First-principles data

According to rev-vdW-DF2//r2SCAN+rVV10, the reaction O-H* + HfCp2Me2 → O-Hf(C5H5)Me2* + CpH (HfCp2Me2 = bis(cyclopentadienyl)dimethylhafnium) on SiOCH, modeled as methylated amorphous SiO₂ with 2.8 Si-CH₃ and 1.4 OH per nm² (1.45 nm² supercell) (remark: r2SCAN+rVV10 missed its lab check on barriers; one patch of a glass that a learned potential made; the slab may have a lower form) has an activation barrier from the adsorbed state of 1.15 eV and a saddle-point energy relative to the isolated reactants of 0.48 eV.